Simulation summary

Q: What does r²SCAN+rVV10 with HSE06 band edges give for Bi(0001)/MnTiO3(0001) (remark: this method failed a lab check: a barrier's change between two metals on one substrate)?
A: The electron barrier is 2.02 eV and the hole barrier is 1.33 eV.

Task: estimate the r²SCAN+rVV10 result for CdSnAs2(110) on top of cubic CdSe(110) (remark: not checked against measurements).
Answer: valence offset (film less substrate) 0.70 eV and conduction offset (film less substrate) -0.21 eV

Task: estimate the r²SCAN+rVV10 result for I4/mmm CaO2(001) on I-42m Zr3GeO8(001).
Answer: work of separation 0.66 J/m², shortest distance across 2.17 Å and interface dipole -0.66 eV

Q: What does r2SCAN give for a film of NbPtSi on Si(110)?
A: The interface energy is 1.11 J/m².

Task: estimate the r²SCAN+rVV10 result for Fd-3m LaRh2(111) on P63/mmc La(0001).
Answer: work of separation 3.08 J/m², shortest distance across 2.38 Å and contact potential -0.41 eV

Q: What does r²SCAN+rVV10 give for Sb2Se3(100) deposited on CdTe(110)?
A: The work of separation is 0.19 J/m², the shortest distance across is 2.88 Å and the interface dipole is -0.18 eV.

Q: What does r²SCAN+rVV10 with HSE06 band edges give for Fd-3m TiW(110) [bcc (110)] on I41/amd HfSiO4(101) (remark: this method failed a lab check: a barrier's change between two metals on one substrate)?
A: The electron barrier is 2.36 eV and the hole barrier is 4.93 eV.

Task: estimate the HSE06 with spin–orbit coupling result for the Ge0.25Si0.75/Ge heterojunction, strained to Si0.25Ge0.75 (001).
Answer: electron barrier from the first layer into the second 0.531 eV, hole barrier from the first layer into the second -0.531 eV, calculated first layer's gap 0.704 eV and calculated second layer's gap 0.704 eV

Task: estimate the HSE06 result for Se in place of As at the interface of Al0.25Ga0.75As on GaAs(001) (1.56×10¹⁴ per cm²).
Answer: segregation energy (from the interior of GaAs) -0.04 eV, segregation energy (from the interior of Al0.25Ga0.75As) 0.01 eV and partition energy (inside Al0.25Ga0.75As less inside GaAs) -0.04 eV

Q: What does HSE06 with spin–orbit coupling give for Cd0.75Mg0.25Se/Zn0.5625Mg0.4375Se on InP(110)?
A: The electron barrier from the first layer into the second is 0.515 eV, the hole barrier from the first layer into the second is 0.246 eV, the calculated first layer's gap is 1.802 eV and the calculated second layer's gap is 2.563 eV.

Task: estimate the r²SCAN+rVV10 result for HfC(100) deposited on AgInS2(110) (remark: this method failed a lab check: work of separation).
Answer: work of separation 0.90 J/m²

Q: What does r²SCAN+rVV10 give for TaC(100) deposited on NiSi(111)?
A: The work of separation is 2.49 J/m², the shortest distance across is 1.89 Å and the contact potential is -1.13 eV.